At the harmonic transition-state theory on RPBE//rev-vdW-DF2 level, Ir(acac)3* → Ir(acac)2* + acac* on Al-precovered Ir(111) (11.2 Al/nm²) (1.61 nm² cell, acac: acetylacetonate) (remark: the surface itself rearranges; the layer rearranges into a higher form than its reference, and a lower one may exist; the search may have missed a lower arrangement of the layer; DFT didn't follow the whole path; may be too fast, as any rise to the separated fragments isn't counted) shows a log10 γ at 300 °C, γ = reaction probability per gas-surface collision of -16.8.